{"formula": "oxygen vacancy in amorphous In–Ga–O (In:Ga = 2:1)", "case": "mean over samples", "xc": "HISS", "remark": "a learned potential made the glass; not checked against measurements", "percolation threshold energy for long-range hopping above the most stable site, charge state +2 [eV]": 1.56}
{"formula": "the gas-phase dissociative ionization e⁻ + IrCp(NCMe) → Ir(NCMe)⁺ + Cp + 2 e⁻", "case": "NCMe: acetonitrile", "xc": "B2GP-PLYP-D3(BJ)//ωB97X-D3(BJ)", "remark": "not checked against measurements", "thermochemical threshold at 0 K [eV]": 10.61}
{"formula": "reaction Ru(acac)* → Ru(CH3C(O)CHC(CH2)O)* + H* on Ru(10-11)", "case": "acac: acetylacetonate", "xc": "harmonic transition-state theory on optB88-vdW//rev-vdW-DF2", "remark": "the same calculation in rev-vdW-DF2 missed its lab check on barriers; close to its periodic image, so may depend on the cell's size; the barrier may be too low, as DFT didn't follow the whole path", "log10 k_f(200 °C) in s⁻¹": 9.0, "log10 k_f(300 °C) in s⁻¹": 9.6, "log10 k_f(400 °C) in s⁻¹": 10.1, "300 °C reverse rate constant per site at unit coverages, log10(k/s⁻¹)": 5.8}
{"formula": "reaction TiF4* + Si* → TiF3* + SiF* on Si-terminated C54-TiSi2(111)", "xc": "harmonic transition-state theory on rev-vdW-DF2", "remark": "this method missed its lab check on barriers; the surface itself rearranges; the saddle is only one stage's, and another may be higher; DFT didn't follow the whole path", "log10(k_f/s⁻¹) at 200 °C, per site at unit coverages": 7.6, "log10(k_f/s⁻¹) at 300 °C, per site at unit coverages": 8.4, "log10(k_f/s⁻¹) at 400 °C, per site at unit coverages": 8.9}
{"formula": "HfO2/SiO2 dielectric stack on the (001) surface of Si0.5Ge0.5 constrained in plane to the Si lattice constant", "case": "Ge atom (bonded to 3 Si at 2.37 to 2.40 Å and 1 Ge at 2.41 Å; 7.4 Å into the Si0.5Ge0.5 from the Si0.5Ge0.5/SiO2 interface at the channel's upper face) in a stack", "xc": "r2SCAN ΔSCF on HSE06 geometries", "remark": "atoms' shifts narrowly missed their lab check; one small model of the interface; the alloy is an ordered stand-in", "Ge 2p core-level shift with respect to the mean binding energy in the Si0.5Ge0.5 interior [eV]": 0.00}
{"formula": "amorphous In-Ga-Zn oxide (In:Ga:Zn = 4:2:3)", "case": "Ga atom (bonded to 4 O at 1.81 to 1.87 Å), defect-free, quenched sample 3", "xc": "r²SCAN", "remark": "such values missed their lab check; a learned potential made the glass", "⁷¹Ga quadrupole coupling C_Q (eQV_zz/h) [MHz]": 8.6, "electric-field-gradient (EFG) asymmetry η": 0.81}
{"formula": "monoclinic ZrO2 with a (-112) twin boundary", "xc": "r²SCAN", "remark": "a lower structure may exist; may depend on the cell's size", "largest interstitial void radius, measured to the nearest nucleus [Å]": 2.26}
{"formula": "zinc-blende BP", "case": "As substituting for P (As_{P})", "xc": "r²SCAN", "Bader charge on As for defect charge state q = 0 [e]": -0.26}
{"formula": "NbN", "sg": "P-6m2, No. 187", "case": "Cu substituting for Nb (Cu_{Nb}), rich limits set by the pure elements or spontaneous vacancies, ignoring other compounds", "xc": "RPBE on r2SCAN geometries", "remark": "not checked against measurements", "heat of solution of bulk copper at the Nb-rich limit [eV]": 3.73, "heat of solution of bulk copper at the N-rich limit [eV]": 1.82}
{"formula": "one Br atom filling a single Ta vacancy 4.2 Å beneath the Si-terminated (10-12) facet of TaSi2", "case": "Br relaxes off the site", "xc": "r2SCAN+rVV10 on rescaled rev-vdW-DF2 geometries", "remark": "the same calculation in rev-vdW-DF2 missed its lab check on pure metals; a host atom moved far off its site", "E_sub (Br from HBr(g) − ½H2(g), Ta to Ta(s)) [eV]": 6.35}
{"formula": "amorphous SiO2 with 4.1 OH/nm²", "case": "reaction C2H5O* + H* → EtOH at a full inhibitor layer of ethanol (bound by EtOH + OH* → C2H5O* + H2O; 3.4 per nm²), 1.45 nm² cell", "xc": "transition-state theory on HSE06-D3(BJ)//r2SCAN+rVV10", "remark": "r2SCAN+rVV10 missed its lab check on layers' densities and losses; a lower path may exist; one patch of a glass that a learned potential made; the products lie above the transition state; the slab has a lower form", "Arrhenius activation energy of the forward reaction at 250 °C [eV]": 1.56, "log10 of the forward rate constant in s⁻¹ at 250 °C": -2.4}
{"formula": "RhSi", "sg": "Pnma, No. 62", "case": "interstitial O atom (O_{i}), under 1 bar each of H2O and H2, if no compound forms", "xc": "PBEsol on rescaled r2SCAN geometries", "remark": "not checked against measurements", "log10 of the oxygen solubility (atoms per host atom) at 100 °C": -39.3, "log10 of the oxygen solubility (atoms per host atom) at 400 °C": -22.8, "log10 of the oxygen solubility (atoms per host atom) at 800 °C": -15.1}
{"formula": "interstitial H in amorphous In-Ga oxide (In:Ga = 3:1)", "xc": "HSE", "remark": "a learned potential made the glass; the activation energy is too high, to judge by measurements", "standard deviation among samples of the long-range migration barrier measured from the deepest site, charge +1 [eV]": 0.17}
{"formula": "the reaction AlH(N(CH3)3)* → AlH* + N(CH3)3* on Al/Sc-terminated Al3Sc(111)", "xc": "harmonic transition-state theory on optB88-vdW//rev-vdW-DF2", "remark": "the same calculation in rev-vdW-DF2 missed its lab check on barriers", "log10 k_f(200 °C) in s⁻¹": 8.2, "log10 k_f(300 °C) in s⁻¹": 9.2, "log10 k_f(400 °C) in s⁻¹": 9.8, "300 °C reverse rate constant per site at unit coverages, log10(k/s⁻¹)": 8.4}
{"formula": "layered hexagonal AlN co-doped with 4.17 cat% Zn and 4.17 cat% Zr, held flat", "case": "stress-free, one quasi-random Al44Zn2Zr2N48 cell", "xc": "DFT-LDA", "remark": "not checked against measurements", "energy relative to the wurtzite phase [meV per formula unit]": 168.0}
{"formula": "bare (100) face of TiN", "case": "C atom (bonded to O and Ru, and to Ti of the surface; one of 2 alike) of intact adsorbed tricarbonyl(2,3-dimethylbutadiene)ruthenium, coverage 0.86 per nm²", "xc": "PBEsol ΔSCF on r2SCAN+rVV10 geometries", "remark": "its lab check passed, but had no case like this", "binding energy of the C 1s photoemission line (zero at the Fermi level, calibrated using one measured line) [eV]": 285.61}
{"formula": "adsorbed MoCl5 on Mo(110) with preadsorbed NH at 10.7 per nm²", "case": "1.12 nm² cell", "xc": "rev-vdW-DF2", "remark": "the layer rearranges into a higher form than its reference, and a lower one may exist; an adsorbed state may be short-lived", "shortest molybdenum-molybdenum bond from adsorbate to surface [Å]": 2.94, "d(Cl_ads–Mo_surf), shortest [Å]": 2.47, "largest Mo-Cl bond length inside the adsorbate [Å]": 2.57}
{"formula": "Si(001)/Si4O5N2 interface", "case": "Si dangling bond (backed by three Si, a centre of the Pb family) near the interface, 0.9 Å into the Si from interface 1, total charge +1, reaction: Si-H → bare Si + H in a nearby bond", "xc": "r²SCAN", "remark": "one path at one site in one model; the products have a lower arrangement; the same calculation in HSE06 missed its lab check", "back-reaction barrier, E_b,rev [eV]": 0.42}
{"formula": "the gas-phase dissociative electron attachment e⁻ + InCl(OH2) → In(OH2)⁻ (as loosely held pieces) + Cl", "xc": "PBE0-D3(BJ)//ωB97X-D3(BJ)", "remark": "not checked against measurements", "thermochemical threshold at 0 K [eV]": 3.98}
{"formula": "the gas-phase dissociative electron attachment e⁻ + SiCl2Br2 → SiCl2Br⁻ + Br", "xc": "r2SCAN-D4//ωB97X-D3(BJ)", "remark": "not checked against measurements", "thermochemical threshold at 0 K [eV]": 0.99}
{"formula": "the aqueous cleavage of the Ge-O bond of Ge(OH)2F-OSiH3 (a cluster model of SiGe's oxide) by water", "case": "3 further explicit waters, in pure water, associative path", "xc": "B3LYP-D4/C-PCM", "remark": "this method missed its lab check", "rise in G at 25 °C evaluated between the same two points as the ωB97M-V barrier [kJ/mol]": 23.1}
{"formula": "Al3Ti", "sg": "I4/mmm, No. 139", "case": "Al monovacancy (V_{Al}), D022 structure", "xc": "RPBE + transition-state theory with r2SCAN vibrations", "remark": "the same calculation in r2SCAN missed its lab check on diffusion in compounds", "base-10 logarithm of the c-axis defect diffusivity in cm²/s at 300 °C": -11.3}
{"formula": "aqueous oxidation of the Si-H bond of SiH-H on an edge of a ten-atom cage cut from silicon and capped with H, as on a (100) face (a cluster model of silicon) by H2O2", "case": "3 further explicit waters, etchant at 1 mol/L, multistep oxidation", "xc": "ωB97M-V/SMD//B3LYP-D4", "remark": "this method missed its lab check; in ωB97M-V/SMD it lies below a neighboring minimum, so is no barrier from that side", "G(TS1) − ΣG(isolated reactants) at 25 °C (Si–O bond formation and 2 H transfers) [kJ/mol]": 101.5}
{"formula": "WSi2", "sg": "I4/mmm, No. 139", "case": "Ni substituting for Si (Ni_{Si})", "xc": "RPBE on r2SCAN geometries", "remark": "not checked against measurements; may not be converged with the cell's size", "solution energy of Ni relative to bulk Ni and bulk Si [eV]": 0.96}